Computed values

Compound & Space group & System & Theory & Surface energy σ [J/m^2] \\
\hline
AlAs$_{3}$Sr$_{3}$ & Cmce, orthorhombic & (100) surface & r2SCAN & 0.49 \\
Ba$_{4}$IrO$_{16}$Sn$_{11}$ & P1, triclinic & (010) surface & r2SCAN & 0.42 \\
Cd$_{2}$GdSn & P4/mmm, tetragonal & (111) surface & r2SCAN & 0.87 \\
Cr$_{3}$Ni$_{7}$ & C2/m, monoclinic & (310) surface & r2SCAN & 2.46 \\
TiBiH & P4/nmm & (001) surface & rev-vdW-DF2 & 0.22 \\
benitoite-type BaGe$_{3}$O$_{9}$Ti & - & (10$\bar{1}$1) surface & r2SCAN & 1.23 \\
MnN & F-43m & (331) surface & r2SCAN & 1.32 \\
YO & Fm-3m & (100) surface & r2SCAN+rVV10 & 0.99 \\
Mg8Hg3SnS12 & P1 & (001) surface & r2SCAN & 0.31 \\
Br$_{6}$In$_{2}$Sn & R3, rhombohedral & (11$\bar{2}$0) surface & r2SCAN+rVV10 & 0.17 \\
Al$_{11}$BiO$_{24}$Se$_{2}$Sr$_{8}$ & P$\bar{4}$, tetragonal & (100) surface & r2SCAN & 1.10 \\
Cu$_{2}$Ga$_{2}$S$_{3}$Se & C2, monoclinic & (11$\bar{1}$) surface & r2SCAN & 0.50 \\
BaLa$_{2}$S$_{5}$Zn & I4/mcm, tetragonal & (213) surface & r2SCAN+rVV10 & 0.85 \\
α-C$_{3}$Mg$_{2}$ & - & (011) surface & r2SCAN & 0.89 \\
BiRhSe & P213 & (100) surface & r2SCAN & 0.83 \\
Ba$_{3}$Sn$_{2}$ & P4/mbm, tetragonal & (101) surface & r2SCAN+rVV10 & 0.61 \\